{"formula": "WSSe", "sg": "Imm2", "xc": "PBE+D3(BJ)", "hole mass (harmonic mean over directions) [m_e]": 0.746}
{"formula": "TiGe2O6", "sg": "C2/c", "xc": "DFT-PBEsol", "remark": "doubtful", "hole mass (harmonic mean over directions) [m_e]": 2.461}
{"formula": "In₅GaAs₂P₄", "sg": "P1", "xc": "PBE+D3", "hole mass (harmonic mean over directions) [m_e]": 0.114}
{"formula": "YInSc₄Al₄N₁₀", "sg": "P1̄", "xc": "mBJ", "hole mass (harmonic mean over directions) [m_e]": 0.517}